Calculated properties

With PET-OMAD-S (machine-learned potential), we obtain for an Al dopant on a Sn site (site 1 of 3) in PtSn$_{3}$S$_{5}$Te$_{3}$ (Cm, #8) (1 out of 6) (remark: doubtful: it includes the strain energy of another functional's geometry) a substitution energy of -0.99 eV.
With HISS, we obtain for a neutral Au vacancy in Ca2Au3Zn6 (P31m) (33-atom cell) a DOS near E$_{F}$ (about ±0.4 eV) of 0.352 states/eV per atom.
Calculations on a substitutional Re dopant in palladium (x_Re = 12.5%) with PBEsol yield a DOS near E$_{F}$ (about ±0.4 eV) of 1.308 states/eV per atom, a spin polarization near the Fermi level of 1.23 % and a maximum local spin moment of 0.487 Bohr magnetons.
Calculations on Sn$_{2}$La$_{6}$NO (Fm$\bar{3}$m, #225) with vdW-DF yield a DOS near E$_{F}$ (about ±0.4 eV) of 0.799 states/eV per atom.
With rSCAN, we obtain for MnMgRbCsF$_{6}$ (Pmmm, #47) (remark: doubtful: it includes the strain energy of another functional's geometry) a mixing enthalpy with respect to P4/mmm Rb$_{2}$MgMnF$_{6}$ and P4/mmm Cs$_{2}$MgMnF$_{6}$ of 2.074 meV atom⁻¹.
Calculations on Rb2MgCdF6 (P4/mmm) with B3LYP yield a calculated maximum bandgap in the neighbourhood of the Fermi energy of 6.899 eV and a calculated HOMO-LUMO energy gap ΔE$_{HL}$ of 6.899 eV.
With HSE06, we obtain for the (100) face of Au$_{2}$YbSi$_{2}$ (I4/mmm, #139) (8.5 Å thick film) (remark: doubtful: it includes the strain energy of another functional's geometry) a surface energy γ of 1.03 J/m2.
Calculations on Nb2Ir2GaBi (I-42d) with PBEsol yield a formation energy from the elements of -0.35 eV/atom.
With PBEsol, we obtain for AuPdZr$_{4}$ (P4/mmm, #123) a formation energy from the elements of -0.47 eV/atom.
Calculations on ZnBe$_{3}$Te$_{4}$ (P$\bar{4}$3m, #215) with PBEsol+D3(BJ) yield a calculated maximum bandgap in the neighbourhood of the Fermi energy of 1.841 eV and a calculated HOMO-LUMO energy gap ΔE$_{HL}$ of 1.841 eV.
With HSE06, we obtain for Al substituting for Ni in Ni3N (P6322) (1 in 18) (remark: doubtful: it includes the strain energy of another functional's geometry) a substitution energy of -1.30 eV.
Calculations on BiYO$_{4}$ (P2/c, #13) with mTASK (remark: doubtful) yield a reciprocal of the direction-averaged inverse hole effective mass of 2.713 mₑ.